Relaxed structures from a DFT study of these cases:
- an O vacancy with added F near the interface of SiO2 on GaN(1-100)
- an O vacancy near the interface of SiO2 on GaN(1-100)

They can include metastable forms and reference structures, such as a clean host or a free molecule. Learned potentials proposed many of the starting structures, and made any amorphous part.

A periodic cell (FGa80H4N80O70Si35, charge -1), relaxed in r2SCAN:
270
Lattice="12.7344 0 0 0 10.3688 0 -0.7418 0.9081 25.2844" pbc="T T T"
N 10.891 4.694 0.411
Ga 10.857 2.676 0.562
N 4.562 4.814 0.632
Ga 1.366 8.024 0.63
N 1.441 10.012 0.648
Ga 1.371 2.778 0.706
N 7.711 4.579 0.701
N 1.388 4.728 0.679
Ga 7.727 7.982 0.736
Ga 10.927 8.014 0.664
Ga 4.567 2.857 0.819
Ga 4.537 8.037 0.825
Ga 7.712 2.653 0.926
N 10.898 9.859 0.851
N 4.581 9.994 0.878
N 7.652 9.941 0.969
Ga 12.471 0.207 1.533
Ga 9.341 5.346 1.547
Ga 12.465 5.41 1.474
N 12.474 2.178 1.566
Ga 2.955 5.464 1.6
N 9.327 7.281 1.637
N 12.549 7.34 1.607
Ga 9.381 0.168 1.685
Ga 2.949 0.262 1.731
N 9.371 2.134 1.72
N 2.954 2.216 1.704
Ga 6.164 5.398 1.659
N 6.132 7.336 1.718
N 2.91 7.402 1.689
N 6.089 2.188 1.844
Ga 6.118 0.246 1.879
Ga 12.486 2.805 3.407
N 2.963 4.797 3.446
N 9.34 4.753 3.427
N 12.495 4.767 3.361
Ga 12.522 8.006 3.424
Ga 2.95 2.843 3.516
Ga 9.355 2.796 3.507
N 6.144 4.784 3.506
Ga 2.928 8.009 3.516
Ga 6.146 7.982 3.542
Ga 9.344 7.975 3.457
N 2.954 9.966 3.539
N 12.548 9.962 3.452
Ga 6.138 2.837 3.614
N 9.32 9.924 3.555
N 6.126 9.93 3.651
Ga 1.338 5.418 4.34
Ga 10.935 5.41 4.343
Ga 1.345 0.24 4.41
Ga 10.947 0.201 4.377
N 1.34 2.199 4.391
N 10.943 2.164 4.415
Ga 4.539 5.431 4.405
Ga 7.767 5.411 4.388
N 1.346 7.365 4.431
N 4.526 7.374 4.447
N 7.756 7.353 4.434
N 10.947 7.358 4.396
Ga 4.525 0.236 4.482
Ga 7.761 0.214 4.465
N 4.524 2.191 4.472
N 7.759 2.175 4.458
Ga 1.352 2.831 6.221
Ga 10.931 2.82 6.229
N 1.359 4.785 6.203
N 7.756 4.778 6.24
N 10.931 4.777 6.206
Ga 10.948 8.003 6.229
N 10.942 9.955 6.242
Ga 4.546 2.836 6.28
Ga 7.76 2.824 6.271
N 4.554 4.788 6.251
Ga 1.364 8.011 6.256
Ga 4.538 8.011 6.278
Ga 7.754 8.004 6.26
N 1.37 9.965 6.254
N 4.538 9.96 6.303
N 7.747 9.954 6.301
Ga 2.945 5.428 7.14
Ga 12.511 5.422 7.144
N 2.942 2.192 7.157
N 6.157 2.191 7.176
N 9.349 2.187 7.19
N 12.509 2.186 7.161
Ga 6.162 5.423 7.153
Ga 9.353 5.416 7.151
N -0.207 7.373 7.212
N 2.946 7.378 7.218
N 6.143 7.372 7.18
N 9.361 7.366 7.165
Ga 2.943 10.606 7.183
Ga 6.146 10.602 7.174
Ga 9.357 10.598 7.161
Ga 12.518 10.599 7.163
Ga -0.228 2.834 8.978
Ga 2.958 2.837 8.97
Ga 6.166 2.84 8.996
Ga 9.34 2.833 9.019
N -0.22 4.79 8.994
N 2.954 4.793 8.98
N 6.17 4.792 9.001
N 9.352 4.782 9.002
Ga 6.143 8.015 9.01
Ga 9.369 8.015 8.986
N -0.208 9.963 9.004
N 2.957 9.968 9.014
N 6.144 9.964 9.002
N 9.35 9.97 9.002
Ga -0.183 8.016 9.055
Ga 2.954 8.024 9.063
N 1.367 2.177 9.861
N 4.566 2.186 9.872
N 10.93 2.199 9.943
Ga 4.557 5.441 9.877
Ga 7.77 5.407 9.937
Ga 10.931 5.413 9.945
Ga 1.369 5.455 9.908
N 7.765 7.359 9.868
Ga 1.376 10.582 9.94
Ga 4.551 10.595 9.919
Ga 7.738 10.625 9.881
Ga 10.943 10.609 9.912
N 7.74 2.212 9.962
N 4.55 7.39 9.989
N 10.951 7.366 9.955
N 1.398 7.399 10.085
Ga 1.381 2.874 11.632
Ga 7.78 8.04 11.646
Ga 4.558 2.849 11.666
N 1.366 4.836 11.721
N 4.565 4.806 11.684
N 4.537 9.963 11.743
N 7.726 9.984 11.684
N 10.949 9.956 11.732
Ga 7.718 2.837 11.82
Ga 10.941 2.851 11.772
N 7.793 4.78 11.806
N 10.914 4.798 11.798
Ga 4.581 8.028 11.846
Ga 10.962 8.008 11.77
N 1.388 9.935 11.765
Ga 1.413 8.015 12.01
N 2.955 2.229 12.515
N -0.162 2.15 12.6
N 9.342 2.152 12.65
N 6.258 7.34 12.614
Ga 9.33 10.588 12.601
N 6.095 2.146 12.734
Ga -0.211 5.371 12.75
Ga 2.987 5.415 12.659
Ga 6.151 5.385 12.653
N 9.328 7.427 12.653
Ga -0.2 10.551 12.691
Ga 2.961 10.617 12.723
Ga 6.14 10.551 12.676
Ga 9.356 5.446 12.804
N -0.238 7.326 12.908
N 3.11 7.375 13.107
H 9.378 2.426 13.634
Si 0.035 2.758 14.23
Si 2.894 2.861 14.158
O 2.883 4.448 14.161
O 5.98 4.423 14.187
O 6.115 9.542 14.202
O 9.167 9.779 14.199
H 2.879 10.29 14.2
Si 5.755 2.85 14.335
O -0.173 4.342 14.252
Si 6.388 7.968 14.261
Si 9.23 8.183 14.26
O -0.219 9.625 14.271
Si 12.162 8.083 14.511
O 9.552 5.052 14.575
O 1.506 2.284 14.76
O 4.272 2.353 14.822
Si 3.647 7.497 14.878
O 7.844 7.594 14.896
O 10.619 7.764 14.947
O 11.628 1.93 15.024
O 5.223 7.081 14.951
O 6.674 2.192 15.453
O 0.191 7.393 15.747
O 3.716 8.935 15.671
O 2.856 6.471 15.835
Si 9.441 4.747 16.151
O 7.958 4.202 16.465
Si 11.417 2.307 16.582
O 10.464 3.583 16.618
Si 7.328 2.774 16.805
O 8.353 1.587 17.084
O 0.142 2.683 17.155
O 9.695 5.921 17.227
Si 3.953 9.184 17.274
O 10.836 1.07 17.439
Si 0.146 7.634 17.362
Si 2.816 6.443 17.467
O 0.497 9.206 17.527
O 2.879 10.333 17.659
O 1.275 6.613 17.934
O 3.664 7.734 17.953
O 5.35 9.628 17.986
O 6.39 3.02 18.078
O 3.49 5.134 18.121
Si 9.402 1.16 18.197
O 11.514 7.404 18.168
Si 1.515 10.015 18.473
Si 10.158 6.632 18.598
Si 0.524 2.528 18.718
O 8.968 10.116 18.754
O 0.906 1.003 19.05
O 1.72 3.507 19.037
O 8.94 7.59 19.044
O 9.46 2.32 19.328
O 4.212 2.83 19.332
Si 3.178 4.056 19.301
Si 5.796 2.588 19.509
O 12.007 3.001 19.581
Si 5.66 9.872 19.591
O 1.876 9.01 19.662
O 6.092 1.041 19.799
Si 8.567 8.962 19.791
O 10.489 5.752 19.93
O 6.958 9 20.055
Si 10.712 2.452 20.36
O 4.325 9.616 20.5
O 6.409 3.432 20.744
O 11.078 0.934 20.787
O 3.206 4.713 20.765
Si 2.946 8.799 20.84
O 3.402 7.27 20.919
O 8.257 5.268 21.148
O 9.493 9.156 21.11
Si 9.878 5.147 21.317
O 5.559 5.832 21.263
O 10.416 3.628 21.422
Si 3.951 5.906 21.528
Si 6.77 4.775 21.56
Si 10.768 9.991 21.705
O 12.059 8.995 21.797
F 8.751 1.924 22.051
O 2.06 9.159 22.135
O 10.386 5.845 22.716
Si 0.585 9.278 22.815
O 3.489 5.79 23.088
O 10.407 10.634 23.136
O 6.789 4.645 23.181
O 0.263 10.845 23.164
Si 9.325 1.41 23.464
O 8.052 10.859 23.885
O 5.328 10.991 23.938
O 2.566 11.225 23.889
O 8.277 6.625 23.956
Si 9.888 6.51 24.123
O 5.63 6.762 24.114
O 0.583 8.401 24.167
Si 1.036 1.262 24.317
O 9.83 2.693 24.276
Si 6.925 5.837 24.263
O 0.735 2.83 24.387
Si 4.04 6.598 24.371
O 10.44 7.973 24.389
Si 3.962 1.269 24.548
O 3.494 8.084 24.529
H 6.933 8.672 24.519
Si 6.759 1.072 24.61
O 4.016 2.866 24.561
O 6.862 2.654 24.665
H 0.677 5.976 24.998

A periodic cell (FGa80H4N80O70Si35, charge +2, net moment 1 μB), relaxed in r2SCAN:
270
Lattice="12.7344 0 0 0 10.3688 0 -0.7418 0.9081 25.2844" pbc="T T T"
N 10.869 4.67 0.411
Ga 10.891 2.693 0.589
N 4.558 4.819 0.556
Ga 1.382 7.996 0.598
N 1.45 9.983 0.607
Ga 1.386 2.752 0.667
N 7.692 4.565 0.674
N 1.375 4.704 0.651
Ga 10.944 7.902 0.652
N 10.867 9.847 0.665
Ga 4.571 2.849 0.764
Ga 4.512 8.04 0.83
Ga 7.718 2.649 0.907
Ga 7.715 8.001 0.863
N 7.679 9.932 0.948
N 4.589 9.981 0.873
Ga 12.521 0.198 1.506
Ga 9.32 5.294 1.535
Ga 12.468 5.376 1.466
N 12.496 2.148 1.568
Ga 2.951 5.433 1.567
Ga 6.14 5.362 1.63
N 9.335 7.258 1.623
N 12.54 7.327 1.59
Ga 9.36 0.177 1.73
Ga 2.953 0.251 1.708
N 9.383 2.115 1.719
N 2.968 2.202 1.672
N 6.132 7.318 1.698
N 2.9 7.371 1.679
N 6.097 2.175 1.812
Ga 6.111 0.243 1.86
N 12.483 4.74 3.344
Ga 12.493 2.779 3.409
N 9.325 4.731 3.411
N 2.952 4.768 3.416
Ga 12.518 7.965 3.423
N 12.511 9.927 3.384
Ga 2.946 2.814 3.493
Ga 9.349 2.776 3.517
N 6.127 4.76 3.478
Ga 9.337 7.939 3.497
Ga 2.911 7.981 3.504
N 2.939 9.938 3.513
N 9.335 9.886 3.533
Ga 6.129 2.81 3.596
Ga 6.126 7.963 3.557
N 6.126 9.906 3.627
Ga 1.331 5.381 4.33
Ga 10.926 5.367 4.341
Ga 1.33 0.207 4.383
Ga 10.952 0.183 4.388
N 7.752 2.144 4.444
N 10.941 2.137 4.408
N 1.338 2.161 4.377
Ga 4.52 5.393 4.392
Ga 7.745 5.372 4.382
N 1.331 7.332 4.417
N 4.512 7.34 4.427
N 7.743 7.32 4.418
N 10.938 7.32 4.385
Ga 4.509 0.207 4.467
Ga 7.751 0.19 4.459
N 4.518 2.159 4.451
Ga 1.337 2.789 6.215
Ga 10.917 2.784 6.235
N 1.336 4.744 6.186
N 4.533 4.749 6.233
N 7.739 4.739 6.225
N 10.909 4.739 6.196
Ga 10.928 7.963 6.239
N 1.34 9.925 6.226
N 10.927 9.915 6.229
Ga 4.529 2.795 6.269
Ga 7.744 2.786 6.269
Ga 1.339 7.97 6.25
Ga 4.517 7.97 6.272
Ga 7.739 7.964 6.265
N 4.518 9.92 6.285
N 7.737 9.914 6.279
N 2.925 2.146 7.148
Ga 2.921 5.381 7.128
Ga 6.142 5.377 7.142
Ga 12.489 5.376 7.142
N 6.138 2.147 7.164
N 9.333 2.147 7.184
N 12.495 2.143 7.16
Ga 9.333 5.373 7.155
N 2.921 7.334 7.198
N 6.126 7.328 7.158
N 9.341 7.325 7.166
N 12.502 7.329 7.205
Ga 2.918 10.563 7.165
Ga 6.128 10.562 7.158
Ga 9.341 10.56 7.16
Ga 12.501 10.559 7.164
Ga -0.258 2.789 8.983
Ga 2.931 2.788 8.965
Ga 6.147 2.792 8.989
Ga 9.32 2.79 9.023
N -0.257 4.743 8.988
N 2.92 4.743 8.966
N 6.15 4.742 8.986
N 9.328 4.74 9.003
Ga 2.915 7.966 9.047
Ga 6.128 7.961 8.992
Ga 9.345 7.966 9.003
N -0.239 9.914 9.007
N 2.924 9.916 9.009
N 6.124 9.913 8.988
N 9.327 9.922 8.99
Ga -0.228 7.962 9.057
N 1.344 2.122 9.871
N 4.539 2.128 9.868
Ga 1.33 5.4 9.899
Ga 4.533 5.381 9.851
Ga 7.745 5.359 9.942
N 4.526 7.334 9.942
N 7.733 7.311 9.873
Ga 1.336 10.535 9.924
Ga 4.537 10.546 9.877
Ga 7.721 10.58 9.874
Ga 10.906 10.565 9.919
N 7.716 2.166 9.957
N 10.905 2.156 9.953
Ga 10.902 5.368 9.967
N 10.922 7.322 9.984
N 1.35 7.35 10.069
Ga 1.323 2.824 11.642
Ga 4.553 2.798 11.659
N 4.54 4.738 11.656
N 1.31 4.769 11.71
Ga 7.74 7.982 11.66
N 4.52 9.891 11.749
N 7.698 9.931 11.671
N 10.909 9.906 11.73
Ga 7.701 2.798 11.817
Ga 10.907 2.817 11.79
N 7.761 4.739 11.814
N 10.883 4.763 11.826
Ga 4.543 7.934 11.783
Ga 10.922 7.956 11.821
N 1.351 9.872 11.817
Ga 1.34 7.922 11.993
N 2.931 2.141 12.54
Ga 2.944 10.606 12.486
N -0.195 2.114 12.62
Ga 2.944 5.313 12.6
N 6.19 7.299 12.624
Ga 9.295 10.536 12.617
N 6.071 2.11 12.727
N 9.311 2.103 12.657
Ga 6.115 5.333 12.652
N 9.273 7.378 12.679
Ga -0.275 10.534 12.701
Ga 6.146 10.53 12.655
Ga -0.249 5.343 12.796
Ga 9.32 5.401 12.843
N 3.019 7.264 12.912
N -0.27 7.306 13.005
H 9.339 2.377 13.643
O 2.882 4.385 14.134
Si 2.876 2.804 14.193
O 5.907 4.393 14.192
O 6.099 9.552 14.195
O 9.088 9.724 14.206
Si 0.014 2.718 14.262
Si 5.739 2.811 14.341
O -0.145 4.306 14.28
Si 6.284 7.952 14.264
Si 9.149 8.127 14.291
O -0.333 9.668 14.284
O 9.52 5.043 14.618
Si 3.404 7.525 14.637
Si 12.086 8.139 14.624
O 1.49 2.201 14.765
O 4.26 2.264 14.816
O 4.992 7.244 14.931
O 7.732 7.553 14.9
O 11.584 1.926 15.042
O 10.546 7.725 14.98
O 3.175 9.127 14.969
O 6.699 2.159 15.422
O 2.607 6.57 15.659
H 5.637 10.199 15.837
O 0.091 7.749 15.993
Si 9.399 4.735 16.201
O 7.926 4.161 16.495
Si 11.363 2.287 16.606
Si 3.628 9.538 16.554
O 5.072 10.215 16.624
O 10.411 3.561 16.662
Si 7.289 2.732 16.823
O 8.263 1.515 17.165
O 0.075 2.677 17.184
O 2.513 10.532 17.151
O 9.652 5.92 17.275
Si 2.776 6.722 17.297
O 10.785 1.019 17.41
O 3.603 8.126 17.386
Si 0.087 7.827 17.629
O 6.294 3.018 18.035
O 3.513 5.474 18.016
O 1.33 6.855 18.009
Si 9.374 1.068 18.208
O 0.416 9.321 18.153
O 11.456 7.387 18.345
Si 1.663 10.283 18.515
Si 0.529 2.718 18.734
Si 10.097 6.573 18.687
O 9.028 9.997 18.768
O 1.576 3.91 18.852
O 1.157 1.297 19.141
Si 3.077 4.362 19.138
O 4.038 3.071 19.156
O 8.873 7.499 19.214
O 9.46 2.192 19.372
Si 5.568 2.634 19.409
O 5.667 1.036 19.615
O 2.662 9.63 19.583
O 11.992 3.011 19.667
Si 8.573 8.932 19.877
O 10.412 5.588 19.957
O 6.99 9.124 20.22
Si 10.707 2.38 20.398
O 3.121 4.947 20.638
O 6.22 3.385 20.712
O 3.582 7.471 20.727
Si 5.983 10.288 20.729
O 11.079 0.901 20.914
Si 3.197 9.011 20.953
O 8.172 5.142 21.185
O 5.564 5.871 21.165
O 9.484 9.148 21.208
Si 9.784 5.002 21.335
Si 3.968 6.072 21.387
O 4.595 9.75 21.357
O 10.216 3.449 21.501
Si 6.652 4.722 21.518
O 12.066 8.919 21.784
Si 10.788 9.928 21.767
F 6.803 11.068 21.836
O 2.015 9.054 22.037
O 10.329 5.72 22.723
Si 0.596 9.214 22.778
O 3.534 5.959 22.966
O 0.332 10.8 23.113
O 6.605 4.661 23.163
O 10.556 10.451 23.278
O 8.245 6.604 23.936
O 2.627 11.174 23.864
O 8.227 10.876 23.956
O 5.411 10.95 23.997
Si 9.86 6.44 24.094
O 5.661 6.89 24.149
Si 6.875 5.834 24.229
O 0.584 8.36 24.151
Si 9.757 0.984 24.303
Si 1.091 1.226 24.26
Si 4.047 6.671 24.309
O 10.037 2.56 24.373
O 0.787 2.792 24.36
O 10.419 7.904 24.367
Si 4.013 1.233 24.534
O 4.08 2.829 24.532
O 3.489 8.146 24.514
Si 6.857 1.093 24.562
O 6.973 2.666 24.634
H 7.126 8.63 24.559
H 0.657 5.956 24.971

A periodic cell (FGa80H4N80O70Si35, charge +3), relaxed in r2SCAN:
270
Lattice="12.7344 0 0 0 10.3688 0 -0.7418 0.9081 25.2844" pbc="T T T"
N 10.885 4.713 0.421
Ga 10.894 2.743 0.583
N 4.566 4.86 0.605
Ga 10.931 7.952 0.641
Ga 1.373 8.051 0.622
N 10.832 9.902 0.645
N 1.442 10.035 0.618
Ga 1.387 2.806 0.67
N 7.705 4.631 0.696
N 1.384 4.758 0.663
Ga 7.72 8.043 0.744
Ga 4.572 2.903 0.776
Ga 4.521 8.083 0.8
N 4.59 10.03 0.834
Ga 7.717 2.722 0.929
N 7.67 9.996 0.91
Ga 12.502 0.249 1.493
Ga 9.333 5.368 1.533
Ga 12.472 5.433 1.464
N 12.496 2.198 1.573
Ga 6.156 5.434 1.636
Ga 2.959 5.488 1.578
N 9.331 7.323 1.622
N 12.53 7.385 1.603
Ga 9.333 0.228 1.715
Ga 2.96 0.3 1.694
N 2.966 2.25 1.68
N 9.386 2.168 1.718
N 2.906 7.43 1.682
N 6.142 7.385 1.683
Ga 6.114 0.289 1.832
N 6.092 2.223 1.824
Ga 12.502 2.837 3.406
N 2.966 4.826 3.43
N 9.342 4.79 3.417
N 12.5 4.798 3.351
Ga 12.522 8.022 3.427
N 12.517 9.985 3.381
Ga 9.362 2.838 3.511
Ga 2.956 2.873 3.494
N 6.145 4.818 3.489
Ga 2.929 8.04 3.503
Ga 6.145 8.019 3.527
Ga 9.344 7.991 3.469
N 9.34 9.943 3.526
N 2.955 9.996 3.508
Ga 6.14 2.872 3.599
N 6.137 9.965 3.613
Ga 1.346 5.441 4.335
Ga 10.942 5.429 4.342
Ga 7.76 0.247 4.449
Ga 10.956 0.24 4.377
Ga 1.34 0.265 4.372
N 1.349 2.219 4.378
N 7.765 2.203 4.442
N 10.953 2.194 4.407
Ga 7.763 5.435 4.383
Ga 4.538 5.456 4.394
N 1.347 7.393 4.418
N 4.533 7.402 4.426
N 7.754 7.381 4.413
N 10.946 7.38 4.388
Ga 4.525 0.266 4.457
N 4.529 2.217 4.454
Ga 10.939 2.845 6.232
Ga 1.362 2.852 6.215
N 1.366 4.805 6.192
N 4.561 4.81 6.237
N 7.762 4.799 6.228
N 10.939 4.798 6.198
Ga 10.954 8.022 6.233
N 1.368 9.986 6.219
N 10.951 9.974 6.224
Ga 7.767 2.848 6.267
Ga 4.554 2.86 6.272
Ga 1.369 8.031 6.251
Ga 4.546 8.031 6.27
Ga 7.758 8.023 6.257
N 4.546 9.981 6.279
N 7.758 9.973 6.276
N 2.952 2.208 7.143
Ga 2.951 5.446 7.137
Ga 12.519 5.438 7.147
Ga 2.945 0.257 7.162
N 6.163 2.208 7.161
N 9.357 2.204 7.176
N 12.52 2.203 7.152
Ga 6.166 5.44 7.151
Ga 9.358 5.432 7.153
N -0.2 7.39 7.2
N 2.954 7.398 7.2
N 6.15 7.39 7.164
N 9.365 7.383 7.15
Ga -0.207 10.62 7.159
Ga 6.151 10.624 7.162
Ga 9.365 10.62 7.157
Ga -0.218 2.848 8.982
Ga 9.352 2.843 9.021
Ga 2.972 2.852 8.969
Ga 6.179 2.852 8.995
N -0.21 4.802 8.989
N 2.967 4.805 8.97
N 6.18 4.802 8.989
N 9.362 4.792 8.992
Ga 6.154 8.021 9.011
Ga 9.38 8.023 8.987
N -0.193 9.972 8.995
N 2.968 9.978 8.997
N 6.156 9.972 8.985
N 9.365 9.978 8.985
Ga -0.172 8.022 9.059
Ga 2.966 8.031 9.062
N 1.381 2.184 9.854
N 4.576 2.193 9.861
N 7.753 2.216 9.947
N 10.943 2.206 9.936
Ga 4.57 5.447 9.883
Ga 7.779 5.411 9.941
Ga 1.379 5.464 9.911
N 7.776 7.363 9.856
N 10.961 7.372 9.943
Ga 1.386 10.596 9.935
Ga 4.563 10.609 9.903
Ga 7.753 10.631 9.877
Ga 10.952 10.617 9.914
Ga 10.937 5.419 9.955
N 4.562 7.397 9.976
N 1.411 7.409 10.075
Ga 1.394 2.877 11.639
Ga 4.58 2.85 11.671
N 1.384 4.834 11.715
N 4.58 4.804 11.684
Ga 7.795 8.028 11.65
N 4.557 9.954 11.726
N 7.746 9.975 11.668
N 10.966 9.954 11.723
Ga 7.733 2.835 11.82
Ga 10.956 2.852 11.783
N 7.801 4.775 11.792
N 10.923 4.797 11.8
Ga 10.971 8.003 11.773
N 1.409 9.935 11.77
Ga 4.597 8.014 11.854
Ga 1.432 8.008 12.027
N 2.971 2.213 12.511
N -0.144 2.148 12.601
N 9.356 2.147 12.644
N 6.271 7.325 12.608
Ga 9.345 10.584 12.602
N 6.112 2.133 12.715
Ga 3.002 5.422 12.666
Ga 6.167 5.369 12.672
N 9.34 7.416 12.65
Ga 6.17 10.546 12.669
Ga -0.198 10.553 12.703
Ga 2.987 10.624 12.682
Ga -0.198 5.372 12.751
Ga 9.356 5.436 12.818
N -0.227 7.323 12.889
N 3.122 7.384 13.102
H 9.383 2.422 13.63
Si 0.067 2.76 14.239
Si 2.92 2.856 14.167
O -0.146 4.344 14.245
O 2.913 4.44 14.152
O 6.025 4.379 14.19
O 6.104 9.527 14.176
O 9.177 9.771 14.19
H 2.977 10.203 14.18
Si 5.786 2.807 14.344
Si 6.397 7.957 14.261
Si 9.239 8.176 14.265
O -0.183 9.605 14.262
Si 12.175 8.065 14.505
O 9.451 4.999 14.58
O 1.536 2.273 14.764
O 4.292 2.324 14.81
O 5.23 7.066 14.939
Si 3.661 7.499 14.901
O 7.851 7.591 14.893
O 10.632 7.747 14.936
O 11.687 1.933 15.05
O 6.681 2.07 15.429
O 0.203 7.338 15.715
O 3.756 8.93 15.724
O 2.85 6.456 15.809
Si 9.353 4.663 16.157
O 7.919 4.022 16.494
Si 11.443 2.326 16.601
O 10.448 3.564 16.596
Si 7.305 2.581 16.832
O 8.318 1.371 17.091
O 9.54 5.838 17.244
O 0.112 2.757 17.266
Si 0.089 7.521 17.337
O 10.877 1.057 17.402
Si 2.79 6.365 17.442
Si 3.867 9.138 17.374
O 0.281 9.122 17.538
O 2.667 10.2 17.615
O 1.257 6.561 17.909
O 3.648 7.641 17.966
O 6.352 2.808 18.094
O 3.388 5.005 18.054
O 11.485 7.164 18.128
Si 9.449 1.028 18.154
O 5.128 9.694 18.254
Si 1.313 9.933 18.467
Si 10.127 6.451 18.615
O 9.263 9.926 18.712
Si 0.444 2.491 18.831
O 0.739 0.922 19.063
O 1.688 3.377 19.227
O 8.987 7.438 19.163
O 9.408 2.176 19.301
Si 3.126 4.03 19.336
O 4.217 2.864 19.45
Si 5.788 2.542 19.581
O 1.664 8.893 19.645
O 11.929 2.934 19.735
Si 8.613 8.88 19.735
O 6.998 8.983 19.667
O 10.466 5.53 19.926
O 6.055 1.034 20.03
Si 5.572 9.857 19.954
Si 10.581 2.375 20.408
O 3.906 9.907 20.374
O 6.469 3.465 20.734
O 3.129 4.858 20.713
Si 2.762 8.837 20.819
O 3.479 7.42 20.924
O 10.897 0.9 20.963
O 8.203 5.383 21.195
O 5.532 5.877 21.191
O 9.334 9.123 21.185
Si 9.787 5.056 21.329
O 10.063 3.463 21.481
Si 6.724 4.834 21.533
Si 3.939 6 21.473
F 5.778 9.331 21.52
O 11.95 8.942 21.809
Si 10.634 9.907 21.778
O 1.92 9.106 22.151
O 10.368 5.742 22.724
Si 0.461 9.259 22.82
O 3.529 5.86 23.054
O 6.683 4.727 23.169
O 0.229 10.846 23.163
O 10.452 10.41 23.302
O 2.584 0.869 23.843
O 8.168 11.054 23.84
O 5.385 11.066 23.905
O 8.275 6.654 23.962
Si 9.883 6.47 24.091
Si 6.897 5.899 24.243
O 5.644 6.901 24.166
O 0.484 8.395 24.19
Si 9.71 1.046 24.276
Si 1.055 1.279 24.261
Si 4.041 6.67 24.337
O 10.057 2.609 24.364
O 0.757 2.844 24.367
O 10.453 7.929 24.378
Si 6.812 1.184 24.536
Si 3.984 1.302 24.489
O 4.028 2.899 24.531
O 3.445 8.136 24.519
H 7.087 8.745 24.493
O 6.896 2.76 24.657
H 0.669 6.009 24.981
